First-principles data

When a neutral vacancy on the molybdenum sublattice in C14 Be2Mo (space group #194) (36-atom cell, Be-rich) is calculated with PBE (remark: doubtful: it includes the strain energy of another functional's geometry), the defect formation energy is 2.8 eV.
When neutral interstitial antimony in ordered InP0.8Sb0.2 (space group #82) (30-atom cell, from the pure elements) is calculated with MACE-MPA-0+D3(BJ) (machine-learned potential), the defect formation energy is 2.8 eV.